Within LAK on r²SCAN geometries, an O atom (bonded to 2 In, 1 Ga and 1 Zn; 3.09 Å from the defect) at an O vacancy (charge +2; the missing O was bonded to 3 In and 1 Ga; nearest metals In at 2.4 Å, In at 2.5 Å, Ga at 2.6 Å, In at 2.8 Å and Zn at 3.4 Å) in a-InGaZnO (In:Ga:Zn = 5:1:6) (remark: such values missed their lab check; a learned potential made the glass; the sign means little, as η is near 1) is found to have a ¹⁷O quadrupole coupling constant (C_Q) of 3.13 MHz.
Within LAK on r²SCAN geometries, an O atom (bonded to 2 In and 2 Ga; 3.04 Å from the defect) at an O vacancy holding two H (charge +2; as one H on metal and a hydroxyl; the missing O was bonded to 3 Ga; nearest metals Ga at 1.8 Å, Ga at 2.3 Å, Ga at 2.7 Å, Ga at 3.0 Å and Ga at 3.0 Å) in a-InGaO (In:Ga = 1:2) (remark: such values missed their lab check; a learned potential made the glass) is found to have a ¹⁷O quadrupole coupling constant (C_Q) of 3.69 MHz.
An O atom (bonded to 1 In and 3 Zn; 2.75 Å from the defect) at an O vacancy (charge +2; the missing O was bonded to 2 In and 2 Zn; nearest metals In at 2.2 Å, Zn at 2.2 Å, In at 2.3 Å, Zn at 2.8 Å and Zn at 3.4 Å) in a-InZnO (In:Zn = 1:2) was studied in HSE06 on r²SCAN geometries (remark: such values missed their lab check; a learned potential made the glass; the sign means little, as η is near 1), where its ¹⁷O quadrupole coupling constant (C_Q) equals -2.24 MHz.
Within HSE06 on r²SCAN geometries, an O atom (bonded to 3 Ga; 3.59 Å from the defect) (the higher in coupling of 2 such) at interstitial H (charge -1; as a hydroxyl; nearest metals Ga at 2.4 Å, Ga at 2.5 Å, Ga at 2.7 Å, Ga at 2.9 Å and Ga at 3.2 Å) in amorphous Ga2O3 (remark: such values missed their lab check; a learned potential made the glass; metals trap two of the electrons; includes a lasting rearrangement of the glass) is found to have a ¹⁷O quadrupole coupling constant (C_Q) of 3.39 MHz.
Within r²SCAN, an O atom (bonded to 1 In and 3 Zn; 2.56 Å from the defect) at an O vacancy (charge 0; the missing O was bonded to 3 In and 1 Zn; nearest metals In at 2.2 Å, In at 2.3 Å, Zn at 2.4 Å, Zn at 3.2 Å and Zn at 3.2 Å) in a-InGaZnO (In:Ga:Zn = 2:1:3) (remark: such values missed their lab check; a learned potential made the glass; it may ionize in a larger cell; includes a lasting rearrangement of the glass) is found to have a ¹⁷O quadrupole coupling constant (C_Q) of 2.90 MHz and an asymmetry parameter η of the electric field gradient tensor of 0.17.
Within LAK on r²SCAN geometries, an O atom (bonded to 1 Ga and 2 Zn; to 2 Ga and 2 Zn without the defect; 1.75 Å from the defect) at an O vacancy (charge +2; the missing O was bonded to 2 Ga and 2 Zn; nearest metals Ga at 2.0 Å, Zn at 2.4 Å, Ga at 2.8 Å, Zn at 2.9 Å and Zn at 3.3 Å) in a-InGaZnO (In:Ga:Zn = 1:4:1) (remark: such values missed their lab check; a learned potential made the glass) is found to have a ¹⁷O quadrupole coupling constant (C_Q) of -5.21 MHz.
An O atom (bonded to 2 In and 1 Ga; 2.39 Å from the defect) at an O vacancy (charge +2; the missing O was bonded to 2 Ga and 1 Zn; nearest metals Ga at 1.8 Å, Zn at 1.9 Å, Ga at 2.7 Å, Ga at 2.7 Å and Ga at 3.4 Å) in a-InGaZnO (In:Ga:Zn = 2:1:1) was studied in HSE06 on r²SCAN geometries (remark: such values missed their lab check; a learned potential made the glass), where its ¹⁷O quadrupole coupling constant (C_Q) equals 5.21 MHz.
Within HSE06 on r²SCAN geometries, an O atom (bonded to 3 Ga; 3.87 Å from the defect) at interstitial H (charge +1; as a hydroxyl; nearest metals Ga at 2.2 Å, Ga at 2.4 Å, Ga at 2.6 Å, Ga at 3.1 Å and Zn at 3.3 Å) in a-GaZnO (Ga:Zn = 2:1) (remark: such values missed their lab check; a learned potential made the glass) is found to have a ¹⁷O quadrupole coupling constant (C_Q) of 5.15 MHz.
Within HSE06 on r²SCAN geometries, an O atom (bonded to 2 In, 1 Ga and 1 Zn; 3.14 Å from the defect) at interstitial H (charge -1; as a hydroxyl; nearest metals Zn at 2.4 Å, Zn at 2.5 Å, Ga at 2.9 Å, Ga at 3.2 Å and In at 3.3 Å) in a-InGaZnO (In:Ga:Zn = 3:1:2) (remark: such values missed their lab check; a learned potential made the glass; it may ionize in a larger cell; metals trap two of the electrons, and in HSE06 such forms are almost never as stable as charge +1; includes a lasting rearrangement of the glass) is found to have a ¹⁷O quadrupole coupling constant (C_Q) of -2.60 MHz.
Within r²SCAN, an O atom (bonded to 2 Ga and 1 Zn; 3.94 Å from the defect) at interstitial H (charge +1; as a hydroxyl; nearest metals Ga at 2.4 Å, Ga at 2.4 Å, Ga at 2.6 Å, Zn at 2.7 Å and Zn at 3.1 Å) in amorphous Ga-Zn oxide (Ga:Zn = 5:1) (remark: such values missed their lab check; a learned potential made the glass; the sign means little, as η is near 1) is found to have a ¹⁷O quadrupole coupling constant (C_Q) of -3.83 MHz and an asymmetry parameter η of the electric field gradient tensor of 0.95.
An O atom (bonded to 1 In, 1 Ga and 1 Zn; 3.24 Å from the defect) at an O vacancy holding one H (charge +1; as H on metal; the missing O was bonded to 1 In, 2 Ga and 1 Zn; nearest metals Ga at 1.8 Å, In at 2.0 Å, Ga at 2.6 Å, Zn at 3.1 Å and Ga at 3.2 Å) in a-InGaZnO (In:Ga:Zn = 3:2:1) was studied in LAK on r²SCAN geometries (remark: such values missed their lab check; a learned potential made the glass; the sign means little, as η is near 1), where its ¹⁷O quadrupole coupling constant (C_Q) equals 4.14 MHz.
Within r²SCAN with semicore states, an O atom (bonded to 2 In and 2 Zn at 1.95 to 2.24 Å) in a-InZnO (In:Zn = 2:1) (defect-free, quenched sample 8) (remark: such values missed their lab check; a learned potential made the glass) is found to have a ¹⁷O quadrupole coupling constant (C_Q) of 1.79 MHz.
Within r²SCAN, an O atom (bonded to 1 Ga and 2 Zn; 3.50 Å from the defect) at an O vacancy holding one H (charge -1; as H on metal; the missing O was bonded to 1 Ga and 3 Zn; nearest metals Zn at 1.7 Å, Ga at 1.9 Å, Zn at 1.9 Å, Zn at 2.0 Å and Zn at 3.5 Å) in a-GaZnO (Ga:Zn = 1:2) (remark: such values missed their lab check; a learned potential made the glass; it may ionize in a larger cell; metals trap two of the electrons, and in HSE06 such forms are almost never as stable as charge +1) is found to have a ¹⁷O quadrupole coupling constant (C_Q) of 4.56 MHz and an asymmetry parameter η of the electric field gradient tensor of 0.63.
An O atom (bonded to 3 Ga; 3.46 Å from the defect) at interstitial H (charge -1; as a hydroxyl; nearest metals Ga at 2.2 Å, Ga at 2.3 Å, Ga at 2.3 Å, Ga at 2.6 Å and Ga at 2.7 Å) in amorphous In-Ga oxide (In:Ga = 1:5) was studied in LAK on r²SCAN geometries (remark: such values missed their lab check; a learned potential made the glass; metals trap two of the electrons, and in HSE06 such forms are almost never as stable as charge +1; includes a lasting rearrangement of the glass), where its ¹⁷O quadrupole coupling constant (C_Q) equals 4.32 MHz.
An O atom (bonded to 1 In, 1 Ga and 2 Zn; 3.81 Å from the defect) at interstitial H (charge +1; as a hydroxyl; nearest metals Ga at 2.4 Å, Ga at 2.5 Å, Ga at 2.5 Å, Zn at 2.6 Å and In at 3.1 Å) in amorphous In-Ga-Zn oxide (In:Ga:Zn = 1:3:2) was studied in r²SCAN (remark: such values missed their lab check; a learned potential made the glass), where its ¹⁷O quadrupole coupling constant (C_Q) equals -2.17 MHz and its asymmetry parameter η of the electric field gradient tensor equals 0.53.
Within LAK on r²SCAN geometries, an O atom (bonded to 1 In and 2 Ga at 1.81 to 2.11 Å) in a-InGaZnO (In:Ga:Zn = 2:3:1) (defect-free, quenched sample 6) (remark: such values missed their lab check; a learned potential made the glass) is found to have a ¹⁷O quadrupole coupling constant (C_Q) of 4.04 MHz.